Simulation summary

When interstitial O near the interface of amorphous ZrO2 on amorphous Al2O3 (2.7 Å into the amorphous ZrO2 from interface 1, bonded to 1 Al + 1 O at charge +2, bonded to 3 Al at charge -2) is calculated with TASK (remark: one site in one model; a metastable level in HSE06; the glass itself may hold the carrier; includes a wider rearrangement of the stack; not converged with the cell's size; its depth differs with its charge; the same calculation in HSE06 missed its lab check), the transition level above valence band of amorphous ZrO2 (-1/-2) is 0.87 eV.
We ran DFT (r2SCAN) on an O vacancy with added H near the interface of amorphous ZrO2 on amorphous SiO2 (1.2 Å into the amorphous ZrO2 from interface 1) (remark: one site in one model; one charge is only metastable; the passivant doesn't stay bonded at the defect; includes a wider rearrangement of the stack; an unsure charge correction; its depth differs with its charge; the same calculation in HSE06 missed its lab check) and found that its transition level above valence band of amorphous ZrO2 (+3/+2) is 4.29 eV.